DFT results

Formula & Symmetry & Functional & Lowest optical phonon at the zone centre (negative if imaginary) [cm⁻¹] \\
\hline
SmLa$_2$O$_4$Cl & P4/mmm & SevenNet-l3i5 (machine-learned potential) & -51.69 \\
Pd$_7$Al & I4/mmm & PET-OMAD-S (machine-learned potential) & 100.7 \\